First-principles data

- TiN(111) having a complete layer of O at the next N positions with H on one O in three, as against amorphous SiO2 with 4.1 OH/nm², initial uptake of tricarbonyl(trimethylenemethane)ruthenium with no inhibitor, precursor supplied at 10 Pa: transition-state theory on rev-vdW-DF2//r2SCAN+rVV10 (no better than guessing on published processes) (remark: this method missed its lab check on sticking probabilities; first steps on ideal surfaces, not a film's selectivity; one patch of a glass that a learned potential made; the limits are for a further step that takes 1 s or no time; the reference surface relaxed to a lower form; the slab has a lower form; this approach missed its lab check on selectivity; uptake on oxidised TiN may be too low) lower bound of log10 of the oxidized-TiN-to-SiO2 uptake-rate ratio at 250 °C -6.4, lower bound of log10 of the oxidized-TiN-to-SiO2 uptake-rate ratio at 350 °C -7.0, upper bound of the log10 uptake-rate ratio of oxidised TiN to SiO2 at 250 °C -4.0, upper bound of the log10 uptake-rate ratio of oxidised TiN to SiO2 at 350 °C -0.8